Simulation summary

| Formula | Symmetry | Functional | Mixing energy relative to AgInSe₂O₈ and AgInS₂O₈ in the C2/m structure [meV/atom] |
|---|---|---|---|
| AgInSeSO8 | Cm | HSE06 | 3.743 |